Calculated properties

r2SCAN gives W-site Cr in Rh2WO6 (space group P42/mnm) (1 in 4) a density of states within about 0.4 eV of the Fermi level of 0.251 states/eV per atom, a net spin moment of the cell of 0.004 μB and a largest spin moment on one atom of 2.039 μB.
PBEsol predicts that Mo-site Sb in TiMoAlN (space group P63mc) (1 in 8) has a density of states within about 0.4 eV of the Fermi level of 0.602 states/eV per atom.
HSE06 predicts that a neutral Cu-on-Sc antisite in Mg2ScCu (space group P4mm) (32-atom cell) has a density of states within about 0.4 eV of the Fermi level of 0.430 states/eV per atom.
v2-sregTM predicts that YSc2S3 (space group P-3m1) has a density of states within about 0.4 eV of the Fermi level of 0.514 states/eV per atom.
HSE06 gives a neutral Al vacancy defect (next to 6 Al, 4 Ir and 4 Ni) in Ir2RhNiAl4 (space group P4mm) (32-atom cell) a density of states within about 0.4 eV of the Fermi level of 0.172 states/eV per atom.
r2SCAN predicts that a free-standing 2D crystal of Ta3Mo3S5NSe6 (middle pair) (remark: doubtful: the cells may differ in a second way, such as a distortion that only some of them made, so their differences needn't come from the stated change) has a density of states within about 0.4 eV of the Fermi level of 0.419 states/eV per atom.
rMS-RPBEl gives Co substituting for Rh (site 4 of 4) in W2Rh9Zn (space group P4/mmm) (5.56% Co) a density of states within about 0.4 eV of the Fermi level of 0.730 states/eV per atom.
BLYP predicts that Sr2PdNiAs4 (space group Pm) (remark: doubtful: the average over energy may be far from the value at the Fermi level itself, and can even change the other way) has a density of states within about 0.4 eV of the Fermi level of 0.396 states/eV per atom.
rev-vdW-DF2 gives Al-site Si in ZrNbAlC (space group P-3m1) (1 in 8) a density of states within about 0.4 eV of the Fermi level of 0.380 states/eV per atom.
r2SCAN predicts that a neutral Cu-on-Pt antisite (4-fold site) in Ba2Pt3CuGe4 (space group P-4m2) (30-atom cell) has a density of states within about 0.4 eV of the Fermi level of 0.479 states/eV per atom.
r2SCAN predicts that a neutral Ca vacancy defect in Sr5Ca2 (space group C2/m) (28-atom cell) has a density of states within about 0.4 eV of the Fermi level of 1.209 states/eV per atom.
PBEsol predicts that a neutral N vacancy defect in Fe7GaN2 (space group Fm-3m) (40-atom cell) has a density of states within about 0.4 eV of the Fermi level of 1.134 states/eV per atom, a spin polarisation near the Fermi level of -23.27 % and a largest spin moment on one atom of 2.980 μB.
r2SCAN+rVV10 gives a neutral Nb-on-Pt antisite (site 4 of 4) in Zr2NbPt9 (space group P4/mmm) (24-atom cell) (remark: doubtful: the average over energy may be far from the value at the Fermi level itself, and can even change the other way) a density of states within about 0.4 eV of the Fermi level of 0.385 states/eV per atom.
PBEsol predicts that Ta10W8CoRu (space group I4/mmm) has a density of states within about 0.4 eV of the Fermi level of 0.642 states/eV per atom, a shear modulus (Hill average) of 89.60 GPa, a Young's modulus (Hill average) of 241.4 GPa, a highest zone-centre vibration of the computed cell of 218.2 cm⁻¹, an energy of mixing from Ta5W4Ru and Ta5W4Co in the P4/mmm structure of 6.429 meV/atom and a Poisson's ratio (Hill average) of 0.347.
r2SCAN+SOC predicts that Ta-site Zr in ordered Ta0.5Nb0.5Mo (space group P4/mmm) (1 in 8) has a density of states within about 0.4 eV of the Fermi level of 0.728 states/eV per atom.
HSE06 gives Co5NiS8 (space group I-4m2) a density of states within about 0.4 eV of the Fermi level of 0.359 states/eV per atom.